DFT results

* Ti2CdN2 (P4mm): PET-OMAD-S (machine-learned potential) minimum optical phonon frequency ω_min at the Γ point (imaginary modes negative) 35.07 1/cm
* Hg4TeSeS2 (Cm): SevenNet-l3i5 (machine-learned potential) minimum optical phonon frequency ω_min at the Γ point (imaginary modes negative) 13.64 1/cm
* zinc silicon nitride (P-6m2): PET-MAD-S 1.6 (machine-learned potential) minimum optical phonon frequency ω_min at the Γ point (imaginary modes negative) -187.2 1/cm
* PbSn4S5 (I4/mmm): PET-OMat-S (machine-learned potential) minimum optical phonon frequency ω_min at the Γ point (imaginary modes negative) -56.83 1/cm
* trigonal tellurium, -1.5% biaxial strain in the (0001) plane: PBEsol+D3 minimum optical phonon frequency ω_min at the Γ point (imaginary modes negative) 67.59 1/cm
* hafnium orthosilicate (Cmmm): GGA-PBE minimum optical phonon frequency ω_min at the Γ point (imaginary modes negative) 152.1 1/cm, mean clamped-ion dielectric constant 4.292; vs expt.: HfSiO4 (phase not stated): electronic permittivity = 3.8
* barium metaantimonate (P-31m), +2.4% biaxial strain in the (0001) plane: CHGNet 0.3.0 (machine-learned potential) minimum optical phonon frequency ω_min at the Γ point (imaginary modes negative) 78.64 1/cm
* lanthanum orthoarsenate (I4_1/amd), at 4 GPa: DFT-LDA minimum optical phonon frequency ω_min at the Γ point (imaginary modes negative) 33.51 1/cm, mean clamped-ion dielectric constant 3.714, mean long-wavelength refractive index 1.927, signed birefringence (n_ε − n_ω) 0.091
* MgCdSe2 (R3m), on the lattice of MgZnSe2: GGA-PBEsol minimum optical phonon frequency ω_min at the Γ point (imaginary modes negative) 13.33 1/cm
* Y2HfTiO7 (Cm): GGA-PBE minimum optical phonon frequency ω_min at the Γ point (imaginary modes negative) 93.54 1/cm, mean clamped-ion dielectric constant 3.843, mean long-wavelength refractive index 1.960
* tantalum digermanide (I4/mmm), +3% uniaxial strain along [100], other dimensions held: PET-OMat-S (machine-learned potential) minimum optical phonon frequency ω_min at the Γ point (imaginary modes negative) 137.7 1/cm
* CdI2-type hafnium(IV) selenide, -1% biaxial strain in the (0001) plane: PBE+D3(BJ) minimum optical phonon frequency ω_min at the Γ point (imaginary modes negative) 93.12 1/cm
* Pd2PtNi5 (P4/mmm): SevenNet-l3i5 (machine-learned potential) minimum optical phonon frequency ω_min at the Γ point (imaginary modes negative) 84.39 1/cm
* Ti3VSi2Ge2 (Pmmm): PET-OMAD-S (machine-learned potential) minimum optical phonon frequency ω_min at the Γ point (imaginary modes negative) -69.05 1/cm
* FeNi3GaAl3 (P4mm): PET-OMat-S (machine-learned potential) minimum optical phonon frequency ω_min at the Γ point (imaginary modes negative) 107.9 1/cm
* 3C-SiC (F-43m), +2% biaxial strain in the (001) plane: non-SCC DFTB (tight binding) minimum optical phonon frequency ω_min at the Γ point (imaginary modes negative) 630.6 1/cm
* ordered Mg0.6Zn0.4O (R-3m): SevenNet-l3i5 (machine-learned potential) minimum optical phonon frequency ω_min at the Γ point (imaginary modes negative) 85.43 1/cm
* AlAgCu2 (P-3m1): PET-OMat-S (machine-learned potential) minimum optical phonon frequency ω_min at the Γ point (imaginary modes negative) 67.55 1/cm
* SnPbGe2 (Pmm2): GGA-PBEsol minimum optical phonon frequency ω_min at the Γ point (imaginary modes negative) 26.64 1/cm
* Y6GaAlN8 (C2/m): GGA-PBEsol minimum optical phonon frequency ω_min at the Γ point (imaginary modes negative) 59.84 1/cm
* MgSn5Se6 (Cmm2): PET-MAD-S 1.6 (machine-learned potential) minimum optical phonon frequency ω_min at the Γ point (imaginary modes negative) -47.57 1/cm
* TiSn3O8 (Immm), -1.5% uniaxial strain along [100]: GGA-PBE minimum optical phonon frequency ω_min at the Γ point (imaginary modes negative) 98.70 1/cm
* caesium cadmium fluoride (Pm-3m), on the lattice of CsPbF3: GGA-PBE (remark: doubtful) minimum optical phonon frequency ω_min at the Γ point (imaginary modes negative) -36.99 1/cm
* RuAl2 (I4/mmm): GGA-PBE minimum optical phonon frequency ω_min at the Γ point (imaginary modes negative) 244.8 1/cm
* In6P5As (C222), -2.4% biaxial strain in the (001) plane, other dimensions held: PET-MAD-S 1.6 (machine-learned potential) minimum optical phonon frequency ω_min at the Γ point (imaginary modes negative) 55.94 1/cm
* sudovikovite (platinum(IV) selenide): DFT-LDA minimum optical phonon frequency ω_min at the Γ point (imaginary modes negative) 163.4 1/cm
* ZrV3Si8 (C222): SevenNet-l3i5 (machine-learned potential) minimum optical phonon frequency ω_min at the Γ point (imaginary modes negative) 96.41 1/cm
* LiAg7 (Fm-3m): GGA-PBE minimum optical phonon frequency ω_min at the Γ point (imaginary modes negative) 60.91 1/cm
* MoC2 (P6_222): GGA-PBE minimum optical phonon frequency ω_min at the Γ point (imaginary modes negative) -460.8 1/cm
* In2SSe2 (P-3m1): DFT-LDA minimum optical phonon frequency ω_min at the Γ point (imaginary modes negative) -123.2 1/cm
* wurtzite indium(III) antimonide: BLYP minimum optical phonon frequency ω_min at the Γ point (imaginary modes negative) 31.75 1/cm
* Ni5Zn4Sn (P4/mmm): PET-OMat-S (machine-learned potential) minimum optical phonon frequency ω_min at the Γ point (imaginary modes negative) 57.89 1/cm